At the r2SCAN + Landauer transport level, the C-doped Σ17(530)[001] symmetric tilt grain boundary in bcc W (interstitial site, solute coverage 3.42 atoms/nm²) (remark: this method missed its lab check on pure metals' clean boundaries; the solute changed the boundary's structure; may not be converged) shows a specific resistance added to the clean boundary's of -0.27 fΩ m², a specific resistance of 1.27 fΩ m², a mean electron reflection probability of 51.7 % and a Landauer conductance per area of 0.4059 ×10¹⁵ S/m².